Within r²SCAN+rVV10, amorphous Ga20.3In17.4Zn2.8O59.4 (remark: a learned potential made the glass) is found to have a ⟨Z*⟩ of Ga of 2.93 e, a ⟨Z*⟩ of In of 3.24 e, a ⟨Z*⟩ of O of -2.05 e and a ⟨Z*⟩ of Zn of 2.14 e.

Within r²SCAN, amorphous NiWB (atomic ratio Ni:W:B = 50:38:12) (remark: a learned potential made the glass; this method failed its lab check) is found to have a total thermal conductivity at 100 K of 2.14 W/m-K, a total thermal conductivity at 150 K of 3.06 W/m-K, a total thermal conductivity at 200 K of 3.94 W/m-K, a total thermal conductivity at 250 K of 4.80 W/m-K, a total thermal conductivity at 400 K of 7.35 W/m-K and a total thermal conductivity at 500 K of 9.07 W/m-K.